Simulation summary

r²SCAN on HSE06 geometries run on diamond cubic Si [Fd-3m], Mg_Si defect, charge 0, spin 1, about C3v symmetry, nucleus: Si with 4 Si at 2.35 to 2.36 Å, 5.81 Å from the atom with the most spin, mean of 6 alike (remark: the isotropic part lacks core polarization) finished: isotropic hyperfine constant a(²⁹Si) = -3.66 MHz, anisotropic HF interaction constant b for ²⁹Si (defined by A∥ = a + 2b) = -1.18 MHz